First-principles data

amorphous InGaZnO_x (In/Ga/Zn molar ratio 1/2/1), Ga atom (bonded to 4 O; 3.49 Å from the defect) at an O vacancy (charge +2; the missing O was bonded to 1 In, 1 Ga and 1 Zn; nearest metals Zn at 2.1 Å, Ga at 2.7 Å, In at 2.9 Å, Zn at 3.4 Å and Ga at 3.5 Å) / LAK on r2SCAN geometries (remark: such values missed their lab check; a learned potential made the glass; includes a lasting rearrangement of the glass) / ⁷¹Ga NMR quadrupolar coupling parameter C_Q: 9.8 MHz
Ga$_{2}$O$_{3}$ in the amorphous phase, Ga atom (bonded to 5 O at 1.88 to 1.98 Å), defect-free, quenched sample 1 / HSE06 on r2SCAN geometries (remark: such values missed their lab check; a learned potential made the glass; the sign means little, as η is near 1) / ⁷¹Ga NMR quadrupolar coupling parameter C_Q: -18.7 MHz
InGaZnO$_{4}$ in the amorphous phase, Ga atom (bonded to 5 O; 3.12 Å from the defect) at interstitial H (charge -1; as H on metal; nearest metals Zn at 1.6 Å, Zn at 1.7 Å, Zn at 3.0 Å, Ga at 3.1 Å and Zn at 3.2 Å) / LAK on r2SCAN geometries (remark: such values missed their lab check; a learned potential made the glass; usually not the lowest form at this charge) / ⁷¹Ga NMR quadrupolar coupling parameter C_Q: -14.0 MHz
amorphous In-Ga-Zn oxide (In:Ga:Zn = 2:1:1), Ga atom (bonded to 4 O; 3.68 Å from the defect) at an O vacancy (charge 0; the missing O was bonded to 1 In, 1 Ga and 1 Zn; nearest metals Ga at 1.5 Å, In at 1.7 Å, Zn at 2.0 Å, Ga at 3.1 Å and Zn at 3.5 Å) / HSE06 on r2SCAN geometries (remark: such values missed their lab check; a learned potential made the glass; the sign means little, as η is near 1) / ⁷¹Ga NMR quadrupolar coupling parameter C_Q: 16.8 MHz
amorphous InGaZnO_x (In/Ga/Zn molar ratio 1/1/4), Ga atom (with a share of the trapped electrons; neighbours O at 1.86, 1.88 and 1.93 Å; nearest metal Zn at 2.65 Å; 1.47 Å from the defect) at an O vacancy (charge 0; the missing O was bonded to 1 Ga and 2 Zn; nearest metals Ga at 1.5 Å, Zn at 1.7 Å, Zn at 1.7 Å, Zn at 3.4 Å and Zn at 3.4 Å) / HSE06 on r2SCAN geometries (remark: such values missed their lab check; a learned potential made the glass) / ⁷¹Ga NMR quadrupolar coupling parameter C_Q: -12.8 MHz / η$_{Q}$: 0.73
non-crystalline In-Ga oxide of metal composition In:Ga = 1:1, Ga atom (bonded to 4 O; 3.75 Å from the defect) at interstitial H (charge +1; as a hydroxyl; nearest metals Ga at 2.4 Å, In at 2.6 Å, In at 2.6 Å, In at 2.9 Å and In at 3.2 Å) / r2SCAN (remark: such values missed their lab check; a learned potential made the glass) / ⁷¹Ga NMR quadrupolar coupling parameter C_Q: 18.2 MHz / η$_{Q}$: 0.88
non-crystalline Ga-Zn oxide of metal composition Ga:Zn = 5:1, Ga atom (bonded to 4 O; 3.81 Å from the defect) at interstitial H (charge -1; as a hydroxyl; nearest metals Zn at 2.4 Å, Ga at 2.4 Å, Ga at 2.9 Å, Ga at 3.1 Å and Ga at 3.6 Å) / r2SCAN (remark: such values missed their lab check; a learned potential made the glass; metals trap two of the electrons, and in HSE06 such forms are almost never as stable as charge +1; includes a lasting rearrangement of the glass) / ⁷¹Ga NMR quadrupolar coupling parameter C_Q: 31.0 MHz / η$_{Q}$: 0.66
non-crystalline Ga-Zn oxide of metal composition Ga:Zn = 1:1, Ga atom (neighbours O at 1.83, 1.83, 1.84 and 1.87 Å; nearest metal Zn at 3.10 Å; 2.27 Å from the defect) at interstitial H (charge +1; as a hydroxyl; nearest metals Ga at 2.3 Å, Zn at 2.3 Å, Ga at 2.4 Å, Ga at 2.6 Å and Zn at 2.8 Å) / LAK on r2SCAN geometries (remark: such values missed their lab check; a learned potential made the glass) / ⁷¹Ga NMR quadrupolar coupling parameter C_Q: 4.7 MHz / η$_{Q}$: 0.62
amorphous In-Ga oxide (In:Ga = 3:1), Ga atom (bonded to 4 O at 1.81 to 1.89 Å) (the higher in coupling of 2 such), defect-free, quenched sample 1 / r2SCAN (remark: such values missed their lab check; a learned potential made the glass) / ⁷¹Ga NMR quadrupolar coupling parameter C_Q: 19.0 MHz / η$_{Q}$: 0.56
non-crystalline In-Ga oxide of metal composition In:Ga = 1:5, Ga atom (bonded to 4 O and 1 H; to 5 O without the defect; 1.87 Å from the defect) at an O vacancy holding one H (charge +1; as H on metal; the missing O was bonded to 3 Ga; nearest metals Ga at 1.9 Å, Ga at 2.1 Å, Ga at 2.3 Å, In at 3.0 Å and Ga at 3.4 Å) / r2SCAN (remark: such values missed their lab check; a learned potential made the glass) / ⁷¹Ga NMR quadrupolar coupling parameter C_Q: -28.2 MHz / η$_{Q}$: 0.33
amorphous InGaZnO_x (In/Ga/Zn molar ratio 1/1/2), Ga atom (bonded to 4 O; 2.56 Å from the defect) at interstitial H (charge -1; as a hydroxyl; nearest metals Zn at 2.3 Å, Zn at 2.4 Å, In at 2.5 Å, Ga at 2.6 Å and Ga at 2.8 Å) / HSE06 on r2SCAN geometries (remark: such values missed their lab check; a learned potential made the glass; it may ionize in a larger cell; metals trap two of the electrons, and in HSE06 such forms are almost never as stable as charge +1) / ⁷¹Ga NMR quadrupolar coupling parameter C_Q: 12.9 MHz
amorphous InGaZnO_x (In/Ga/Zn molar ratio 4/2/3), Ga atom (bonded to 4 O; 3.95 Å from the defect) at an O vacancy holding two H (charge 0; as two H on metals; the missing O was bonded to 3 In; nearest metals In at 2.0 Å, In at 2.2 Å, In at 2.3 Å, Ga at 3.0 Å and Zn at 3.1 Å) / LAK on r2SCAN geometries (remark: such values missed their lab check; a learned potential made the glass) / ⁷¹Ga NMR quadrupolar coupling parameter C_Q: 21.7 MHz
amorphous In-Ga-Zn oxide (In:Ga:Zn = 2:2:1), Ga atom (bonded to 5 O at 1.84 to 2.11 Å), defect-free, quenched sample 5 / HSE06 on r2SCAN geometries (remark: such values missed their lab check; a learned potential made the glass; the sign means little, as η is near 1) / ⁷¹Ga NMR quadrupolar coupling parameter C_Q: 28.2 MHz
amorphous InGaZnO_x (In/Ga/Zn molar ratio 1/3/2), Ga atom (neighbours O at 1.84, 1.84 and 1.84 Å; H at 1.64 Å; nearest metal Zn at 2.97 Å; 1.64 Å from the defect) at an O vacancy holding two H (charge 0; as two H on metals; the missing O was bonded to 2 In, 1 Ga and 1 Zn; nearest metals In at 1.6 Å, Ga at 1.8 Å, Zn at 2.7 Å, In at 3.3 Å and Ga at 3.8 Å) / r2SCAN (remark: such values missed their lab check; a learned potential made the glass; the structure isn't a minimum in HSE06; includes a lasting rearrangement of the glass) / ⁷¹Ga NMR quadrupolar coupling parameter C_Q: 12.6 MHz / η$_{Q}$: 0.31
non-crystalline In-Ga oxide of metal composition In:Ga = 1:2, Ga atom (bonded to 5 O at 1.84 to 2.13 Å), defect-free, quenched sample 1 / LAK on r2SCAN geometries (remark: such values missed their lab check; a learned potential made the glass) / ⁷¹Ga NMR quadrupolar coupling parameter C_Q: -16.5 MHz
amorphous In-Ga-Zn oxide (In:Ga:Zn = 2:3:1), Ga atom (bonded to 4 O; 3.07 Å from the defect) at interstitial H (charge +1; as a hydroxyl; nearest metals Ga at 2.4 Å, In at 2.6 Å, In at 2.9 Å, Zn at 3.0 Å and Ga at 3.1 Å) / HSE06 on r2SCAN geometries (remark: such values missed their lab check; a learned potential made the glass; includes a lasting rearrangement of the glass) / ⁷¹Ga NMR quadrupolar coupling parameter C_Q: -16.3 MHz
amorphous InGaZnO_x (In/Ga/Zn molar ratio 1/3/6), Ga atom (bonded to 4 O at 1.82 to 1.86 Å), defect-free, quenched sample 2 / r2SCAN (remark: such values missed their lab check; a learned potential made the glass) / ⁷¹Ga NMR quadrupolar coupling parameter C_Q: 11.6 MHz / η$_{Q}$: 0.51
non-crystalline In-Ga oxide of metal composition In:Ga = 2:1, Ga atom (with a share of the trapped electrons; neighbours O at 1.88, 1.95 and 1.98 Å; nearest metal In at 2.60 Å; 2.37 Å from the defect) at interstitial H (charge -1; as a hydroxyl; nearest metals Ga at 2.4 Å, In at 2.7 Å, In at 2.8 Å, In at 2.8 Å and In at 3.2 Å) / HSE06 on r2SCAN geometries (remark: such values missed their lab check; a learned potential made the glass; it may ionize in a larger cell; metals trap two of the electrons, and in HSE06 such forms are almost never as stable as charge +1) / ⁷¹Ga NMR quadrupolar coupling parameter C_Q: -20.9 MHz / η$_{Q}$: 0.44
amorphous InGaZnO_x (In/Ga/Zn molar ratio 3/1/2), Ga atom (neighbours O at 1.89, 1.90, 1.91 and 1.96 Å; H at 1.68 Å; nearest metal Zn at 3.04 Å; 1.68 Å from the defect) at interstitial H (charge -1; as H on metal; nearest metals Ga at 1.7 Å, In at 1.9 Å, Zn at 2.2 Å, Ga at 3.0 Å and In at 3.4 Å) / LAK on r2SCAN geometries (remark: such values missed their lab check; a learned potential made the glass; the structure isn't a minimum in HSE06; usually not the lowest form at this charge) / ⁷¹Ga NMR quadrupolar coupling parameter C_Q: 7.8 MHz / η$_{Q}$: 0.67
amorphous InGaZnO_x (In/Ga/Zn molar ratio 2/1/2), Ga atom (bonded to 5 O; 3.36 Å from the defect) at an O vacancy (charge 0; the missing O was bonded to 2 In and 2 Zn; nearest metals Zn at 1.6 Å, Zn at 1.7 Å, In at 1.9 Å, In at 2.6 Å and Ga at 3.4 Å) / HSE06 on r2SCAN geometries (remark: such values missed their lab check; a learned potential made the glass) / ⁷¹Ga NMR quadrupolar coupling parameter C_Q: -13.4 MHz